DFT results

[optB88-vdW//rev-vdW-DF2] CCHCHCHCCC adsorbed on the Al/Ni-terminated NiAl(110) surface (remark: the same calculation in rev-vdW-DF2 missed its lab check): reaction energy of formation from gaseous CH4 and gaseous H2 = 10.19 eV
[LC-ωPBE-D3(BJ)/SMD//B3LYP-D4] Ge-F bond breaking in Ge(OH)3-F (etchant: H3PO4, solvent: water), 3 further explicit waters, etchant at 1 mol/L, associative path (remark: this method missed its lab check): free energy of the pre-reaction complex with respect to the isolated reactants at 25 °C = 18.5 kJ/mol, G(TS1) − ΣG(isolated reactants) at 25 °C (Ge–O bond formation and 2 H transfers) = 33.0 kJ/mol, G(adduct intermediate) − G(separated reactants) at 25 °C = 1.5 kJ/mol, G_rel of transition state 2 (H transfer and Ge–F bond rupture, 25 °C, zero at the isolated reactants) = 38.4 kJ/mol, ΔGPC relative to isolated reactants (T = 25 °C) = 28.1 kJ/mol
[HSE06 on r2SCAN+rVV10 geometries] o-HfO2 (Pca2₁, polar), clamped to the polar phase's (011) plane at -3% biaxial strain, in its own lowest orientation (remark: not checked against measurements): calculated Eg = 6.07 eV
[PBE0-D3(BJ)//ωB97X-D3(BJ)] the gas-phase dissociative electron attachment e⁻ + SiCl(NCO) → Si(NCO) + Cl⁻ (remark: not checked against measurements): 0 K thermochemical threshold energy = 0.86 eV